{"compound": "monoclinic GeTe2 (germanium ditelluride)", "space_group": "P21/c", "method": "HSEsol+SOC", "calculated smallest valence-to-conduction band gap at the same k-point [eV]": 0.794}
{"compound": "monoclinic ThSe2Cl2", "space_group": "C2/m", "system": "+1.5% biaxial strain in the (001) plane", "method": "N12", "calculated smallest valence-to-conduction band gap at the same k-point [eV]": 1.139}
{"compound": "hexagonal Ca3NSb", "space_group": "P63/mmc", "method": "DFT-LDA", "calculated smallest valence-to-conduction band gap at the same k-point [eV]": 0.811}
{"compound": "orthorhombic InPO4 (indium(III) phosphate)", "space_group": "Cmcm", "system": "on the lattice of BiPO4", "method": "optB86b-vdW", "calculated smallest valence-to-conduction band gap at the same k-point [eV]": 1.256}